r²SCAN+rVV10 predicts that the reaction MoF6 → MoF4* + F* + F* (in which further bonds part too) on bare Mo(110) surface (1.12 nm² supercell) has a Bader charge of the reacting F atom at the transition state of -0.71 e.
r²SCAN+rVV10 gives the reaction O-H* + MoOF4 → O-MoOF3* + HF at a full inhibitor layer of acetylacetone (enol) (bound by Hacac + OH* → C5H7O2* + H2O; 3.6 per nm²) on amorphous Al2O3 with 7.2 OH/nm² (1.11 nm² supercell) (remark: one patch of a glass that a learned potential made; the slab has a lower form) a Bader charge of the reacting F atom at the transition state of -0.75 e.